Calculated properties

compound  space group  case  functional  remark  result  experiment
CuSc3Zr4N8  R-3m  -  DFT (r2SCAN)  -  formation energy -1.77 eV per atom  -
PmNi3Ge2  P6/mmm  -  DFT (r2SCAN)  4f moments left out  net magnetic moment 0.19 μB per atom  -
AgCd2AlS4  I-42m  -  DFT (r2SCAN)  -  volume 23.3 Å³ per atom  -
cobalt aluminum oxide CoAl3O6  R3, rhombohedral  temperature: 300, mass of: Co, mass: 69.7  Boltzmann equation in the hybrid HSE06, with Co's mass set to 69.7  -  mean lattice thermal conductivity at 300 K by the Boltzmann equation in HSE06, with one element's mass changed 34.39 W/(m K); lattice thermal conductivity in its best direction at 300 K by the Boltzmann equation in HSE06, with one element's mass changed 36.07 W/(m K); lattice thermal conductivity in its worst direction at 300 K by the Boltzmann equation in HSE06, with one element's mass changed 33.54 W/(m K); ratio of the best direction's lattice thermal conductivity to the worst's at 300 K by the Boltzmann equation in HSE06, with one element's mass changed 1.08; mean lattice thermal conductivity with one isotope of each element at 300 K by the Boltzmann equation in HSE06, with one element's mass changed 34.41 W/(m K); mean width of the phonons, as a share of their frequency, at 300 K by the Boltzmann equation in HSE06, with one element's mass changed 0.60 %  -
Cd5OS4  I-4m2, tetragonal  -  AMSET without the carriers' screening of phonons (r2SCAN's bands fitted to HSE06's, with spin-orbit coupling)  -  share of polar phonons in the pure crystal's scattering of holes at 600 K 91 %; ratio of the best axis's peak power factor with holes at 600 K by AMSET to the worst axis's at that doping 4.6; peak power factor with holes at 600 K by AMSET along the best axis 10.3 μW/(cm K²); conductivity with 10¹⁹ holes per cm³ at 600 K by AMSET 5 S/cm; mobility with 10¹⁹ holes per cm³ at 600 K by AMSET 3 cm²/(V s)  -
C-type Tm2O3  -  wavelength: 213, thickness: 1200, diameter: 40, bias: 3, gap: HSE06, bands: semilocal, hole mobility: 3.5  a device simulation on DFT inputs  with an input set by hand  mobility of holes in the photodiode 3.5 cm²/(V s)  -
NaSrHgBi intermetallic  P4_2/mmc, tetragonal  temperature: 300, bands: hse06, carriers: holes, doping: 19  phonons at Γ and the response to a field (r2SCAN+rVV10)  -  polar phonon's effective energy 8 meV  -
In2Ge3SiS2  P3m1, trigonal  -  r2SCAN+rVV10  -  computed band gap 0.83 eV  -
iridium telluride Ir2Te5  Pbcn, orthorhombic  -  r2SCAN+rVV10  -  shear modulus 48 GPa; Young's modulus 124 GPa  -
Cr3MnB8  Pm  (10-1) surface  DFT (r2SCAN)  -  surface energy 2.27 J/m²  -
Mg2Ni20GeB6  Fm-3m, cubic  -  DFT (r2SCAN)  -  formation energy -0.28 eV per atom  -
Ta3CrFe4Sb4  P-43m  -  DFT (r2SCAN)  -  net magnetic moment 0.08 μB per atom  -
calcium gold phosphide Ca2AuP  P2_1/m, monoclinic  temperature: 300  Boltzmann equation in PET-MAD, on a structure that the potential relaxed and DFT didn't  -  mean lattice thermal conductivity at 300 K by the Boltzmann equation in a learned potential 2.26 W/(m K); lattice thermal conductivity in its best direction at 300 K by the Boltzmann equation in a learned potential 2.36 W/(m K); lattice thermal conductivity in its worst direction at 300 K by the Boltzmann equation in a learned potential 2.13 W/(m K); ratio of the best direction's lattice thermal conductivity to the worst's at 300 K by the Boltzmann equation in a learned potential 1.11; mean lattice thermal conductivity with one isotope of each element at 300 K by the Boltzmann equation in a learned potential 2.27 W/(m K); mean width of the phonons, as a share of their frequency, at 300 K by the Boltzmann equation in a learned potential 2.14 %  -
titanium palladium arsenide Ti6PdAs  Pm-3, cubic  -  DFT (r2SCAN)  -  computed band gap 0.00 eV  -
copper beryllium selenide Cu6BeSe2  P-4m2, tetragonal  spin-orbit: if heavy  DFT (r2SCAN)  -  resistivity at 300 K of a square wire 8 nm wide in r2SCAN, with any correction for spin-orbit coupling 49.6 μΩ cm  -
Ta3W4GeSi13  C2  -  r2SCAN+rVV10  -  net magnetic moment 0.00 μB per atom  -
alpha-Dy2S3  -  -  DFT (r2SCAN)  -  density 6.51 g/cm³; energy above competing phases 19 meV/atom  density 6.5 g/cm³ (type A)
beta-FeP4  C2/c  -  AMSET without the carriers' screening of phonons (r2SCAN's bands fitted to HSE06's, with spin-orbit coupling)  -  mobility of holes at 600 K by AMSET 62 cm²/(V s); peak power factor with holes at 600 K by AMSET 55.5 μW/(cm K²); Seebeck coefficient with 10¹⁹ holes per cm³ at 600 K by AMSET 468 μV/K; peak figure of merit with holes at 600 K for an assumed lattice 1.70; mobility of holes at 600 K by AMSET along the second-best axis 29 cm²/(V s); rate at which polar phonons scatter holes in the pure crystal at 600 K 30.5 per ps  -
HgBi2  P-3m1  -  r2SCAN+rVV10  -  plasma frequency along a 4.44 eV; plasma frequency along b 4.44 eV; plasma frequency along c 5.19 eV; highest plasma frequency of any direction 5.19 eV  -
HfTiPt6 intermetallic  P6_3/mmc, hexagonal  -  DFT (r2SCAN)  -  density 18.62 g/cm³; energy above competing phases 10 meV/atom; cohesive energy 6.66 eV/atom; states at Fermi level 0.13 per eV per atom  -
behierite (TaBO4)  -  temperature: 300, mass of: Ta, mass: 92.9  Boltzmann equation in PET-MAD, on a structure that the potential relaxed and DFT didn't, with Ta's mass set to 92.9  -  mean lattice thermal conductivity at 300 K by the Boltzmann equation in a learned potential, with one element's mass changed 41.99 W/(m K); lattice thermal conductivity in its best direction at 300 K by the Boltzmann equation in a learned potential, with one element's mass changed 50.52 W/(m K); lattice thermal conductivity in its worst direction at 300 K by the Boltzmann equation in a learned potential, with one element's mass changed 37.72 W/(m K); ratio of the best direction's lattice thermal conductivity to the worst's at 300 K by the Boltzmann equation in a learned potential, with one element's mass changed 1.34; mean lattice thermal conductivity with one isotope of each element at 300 K by the Boltzmann equation in a learned potential, with one element's mass changed 42.20 W/(m K); mean width of the phonons, as a share of their frequency, at 300 K by the Boltzmann equation in a learned potential, with one element's mass changed 0.66 %  -
Cs2KSb  P63/mmc  temperature: 600, bands: hse06, carriers: holes, doping: 19  perturbation theory (r2SCAN)  -  electronic permittivity, as AMSET was given it 6.1  -
CrO2  Pnma  -  DFT (r2SCAN)  -  width of the hyperbolic range of photon energy 0.00 eV; chroma C* 14; lightness L* 40; redness a* 4; yellowness b* -13; share of sunlight that a flat surface absorbs 69 %  -
NO2F(021) surface  Cmc2_1, orthorhombic  -  r2SCAN+rVV10  -  surface energy 0.16 J/m²  -
Ag5Mn4Ga5CrTe15  Cm, monoclinic  -  DFT (r2SCAN)  -  formation energy -0.37 eV per atom  -
scandium indium tin selenide Sc5InSn3Se12  P3m1, trigonal  -  r2SCAN+rVV10  -  shear modulus 19 GPa; Young's modulus 48 GPa  -
InGaS2  Pmn21  temperature: 300  r2SCAN+rVV10  -  lattice thermal conductivity along c at 300 K by the Boltzmann equation in r2SCAN 7.88 W/(m K)  -
lanthanum hafnium nitride LaHfN2  R-3m, rhombohedral  spin-orbit: if heavy  Eliashberg theory (on r2SCAN's linear response, with PBEsol's spin-orbit correction)  -  superconducting temperature by isotropic Eliashberg theory 2.8 K; superconducting temperature by anisotropic Eliashberg theory in r2SCAN, with any correction for spin-orbit coupling 3.0 K; electron-phonon coupling λ 0.55; logarithmic mean energy of the phonons that couple in r2SCAN, with any correction for spin-orbit coupling 24.6 meV; Sommerfeld coefficient γ in r2SCAN, with any correction for spin-orbit coupling 3.91 mJ/(mol K²); London penetration depth without defects in r2SCAN, with any correction for spin-orbit coupling 46 nm  -
Ag2CuAsSe2S2  Pmn2_1, orthorhombic  -  hybrid DFT (HSE06)  -  computed band gap 0.87 eV  -
iron molybdenum oxide FeMoO3  P-1, triclinic  -  r2SCAN+U with independent particles and r2SCAN+U's gap  -  spread of the onset of absorption between polarisations 0.36 eV; electronic permittivity by independent particles 6.28; absorption coefficient at 589 nm 6.99 per μm; limiting solar efficiency of a film 30 nm thick 7.0 %  -
yttrium telluride Y2Te3  Immm, orthorhombic  -  HSE06+D3  -  net magnetic moment 0.00 μB per atom  -
ZrIBr  R3m  -  hybrid DFT (HSE06)  -  computed band gap 1.07 eV  -